Calculated properties

Q: What does optB88-vdW//rev-vdW-DF2 give for the elementary step BH$_{3}$* → BH$_{2}$* + H* on B-covered Mo(110) with 23.2 preadsorbed B atoms per nm² (supercell area of 1.12 nm²) (remark: the same calculation in rev-vdW-DF2 missed its lab check on clean surfaces' barriers)?
A: The E$_{TS}$ − E$_{IS}$, with the adsorbed reactant as initial state is 0.11 eV, the TS energy vs. gas-phase reactant is -1.79 eV and the E$_{TS}$(covered) − E$_{TS}$(clean), both relative to the gas phase is 0.60 eV.

Task: estimate the r2SCAN+rVV10//rev-vdW-DF2 result for formation of cyclo[C(CHC)CH(O)CHCHCHCH]* and H* from cyclo[C(CHCH)CH(O)CHCHCHCH]* on the Ru(10$\bar{1}$5) facet (remark: the same calculation in rev-vdW-DF2 missed its lab check).
Answer: E$_{TS}$ − E$_{IS}$, with the adsorbed reactant as initial state 0.06 eV